sodium monoxide (Na₂O) [Fm-3m], hole carriers by r2SCAN + spin-orbit coupling (remark: The holes are so heavy that they may hop rather than move in bands, which the calculation assumes) -> maximum PF/τ at 300 K 39 ×10¹⁰ W/(m K² s), maximum PF/τ at 600 K 47 ×10¹⁰ W/(m K² s), maximum PF/τ at 900 K 48 ×10¹⁰ W/(m K² s)